Simulation summary

formula  system  functional  length of the new Al-Cl bond in the product [Å]
chlorinated α-Al2O3(0001) surface with 5.1 terminal Cl/nm² and 5.1 bridging OH/nm²  etch step *AlCl + HCl(g) → *AlCl-Cl + H (on 1 O) (HCl splitting its H-Cl bond), 1.37 nm² cell  r2SCAN+rVV10  2.25